{"compound": "Ga4Sb3Bi", "space_group": "Pmm2", "method": "MACE-MPA-0 (machine-learned potential)", "energy of formation [eV per atom]": -0.12}
{"compound": "TaMoIn6", "space_group": "P4/mmm", "system": "+0.5% biaxial strain in the (100) plane", "method": "PBE", "remark": "doubtful", "density of states within about 0.2 eV of the Fermi level [states/eV per atom]": 0.288, "spin polarisation near the Fermi level [%]": 24.86}